Computed values

Compound & Space group & Functional & ωp (r2SCAN + SOC correction, if any) [eV] \\
\hline
orthorhombic TaVP & Pnma & the bands' velocities (r²SCAN, with PBEsol's spin-orbit correction) & 4.16 \\